Simulation summary

[TASK] triclinic PdO₂F₂ (P1̄): hole effective mass (harmonic mean over directions) = 3.942 mₑ
[EV93] AuPbAsO4 (P-1) (remark: doubtful): hole effective mass (harmonic mean over directions) = 1.954 mₑ
[HLE16] monoclinic Ag₂HgGeS₃Se (Cm) (remark: doubtful): hole effective mass (harmonic mean over directions) = 1.431 mₑ
[DFT-LDA] monoclinic CsRb₂InBrCl₃ (Pm) (remark: doubtful): hole effective mass (harmonic mean over directions) = 1.566 mₑ